At the r2SCAN+rVV10 level, C12H8FeN4S2 in C2/c, no. 15 shows an average atomic basin volume of iron from Bader analysis of 8.5 Å^3, an average atomic basin volume of carbon from Bader analysis of 10.7 Å^3, an average atomic basin volume of nitrogen from Bader analysis of 13.3 Å^3, an average atomic basin volume of hydrogen from Bader analysis of 5.9 Å^3 and an average atomic basin volume of sulfur from Bader analysis of 27.4 Å^3.
At the r2SCAN+rVV10 level, RbSrInBr6 in P-31c shows a computed smallest direct gap of 3.41 eV.